the reaction O3* → O2* + O* on Ru(0001) precovered with 1.9 (Cp) per nm², 1.59 nm² cell by RPBE//rev-vdW-DF2 (remark: an adsorbed state may be short-lived; no saddle, as the path falls straight to the products; a reactant or product has no intact minimum) → proposed-path peak energy vs. separately adsorbed products 2.81 eV
Si2H6* → SiH3SiH2* + H* on Si-terminated C54-TiSi2(111) with preadsorbed N(CH3)2 at 3.7 nm⁻², lateral cell area: 1.36 nm² by rev-vdW-DF2 (remark: this method missed its lab check on clean surfaces' barriers; the layer rearranges into a higher form than its reference, and a lower one may exist; the barrier may be far too high, as the top wasn't joined to the reactant; no saddle, as the path falls straight to the products) → proposed-path peak energy vs. separately adsorbed products 1.10 eV, barrier along the proposed path, relative to the gas-phase reactant 0.42 eV
*CHC → *C2 + *H on Mo(110) predosed with oxygen to 14.3 atoms nm⁻², lateral cell area: 1.12 nm² by RPBE//rev-vdW-DF2 (remark: the surface itself rearranges; the layer rearranges into a higher form than its reference, and a lower one may exist; an adsorbed atom has sunk below the surface; the search may have missed a lower arrangement of the layer; no saddle, and the path may rise further) → proposed-path peak energy vs. separately adsorbed products 1.92 eV
reaction Co(CH2CHCH2)* → Co* + CH2CHCH2* on Co/Si-terminated CoSi(100) precovered with 8.5 SiCl per nm², lateral cell area: 1.17 nm² by RPBE//rev-vdW-DF2 (remark: the layer rearranges into a higher form than its reference, and a lower one may exist; the program warned about an electronic state; an adsorbed state may be short-lived; the search may have missed a lower arrangement of the layer; a lower path may have been missed; no saddle, and the path may rise further) → proposed-path peak energy vs. separately adsorbed products 1.67 eV